Simulation summary

Ba2SrCaS4 [Cmmm, orthorhombic] | TPSS (remark: doubtful: it includes the strain energy of another functional's geometry) | alloy formation enthalpy from the Cmmm parent compounds Sr3CaS4 and Ba3CaS4: 36.70 meV/atom